DFT results

When the (110) surface of Zr2Ti3Ni2 (C2/m) (14.3 Å film) is calculated with DFT-PBEsol, the mean density of states in a window of roughly ±0.2 eV centred on EF is 1.263 states/eV per atom.